| formula | symmetry | method | shear modulus [GPa] | Young's modulus [GPa] |
|---|---|---|---|---|
| LaRhAuSi | Cmcm | PBEsol | 38 | 104 |
| Ga3Zr8Si5Te8 | P-4m2 | r²SCAN | 34 | 80 |
| NiAs-type MgTe | - | r²SCAN+rVV10 | 25 | 66 |
| ordered W0.75Mo0.25S2 | P-6m2 | r²SCAN+rVV10 | 42 | 103 |
| GdO(OH) | P2_1/m | r²SCAN | 54 | 139 |
| Y2GeO4 | C2/m | PBEsol | 55 | 144 |
| LiAl5Te8 | C2 | r²SCAN+rVV10 | 19 | 47 |
| NaSiBO4 | Cc | r²SCAN | 71 | 169 |
| pyrochlore La2Ce2O7 | - | r²SCAN | 65 | 168 |
| ThCu2P2 | P-3m1 | r²SCAN+rVV10 | 41 | 111 |
| MnTi3O6 | P1 | r²SCAN+U | 72 | 191 |
| ordered Hf0.5Ti0.5NbC2 | Cmmm | r²SCAN | 210 | 506 |
| Cs2Cd2AsI3 | P-4m2 | r²SCAN+rVV10 | 10 | 27 |
| Co3Ni2Cu | P4/mmm | r²SCAN | 93 | 243 |
| CrNb2AsTe3 | P2_1/m | r²SCAN | 39 | 95 |
| Cu3P | P6_3/mmc | r²SCAN+rVV10 | 25 | 71 |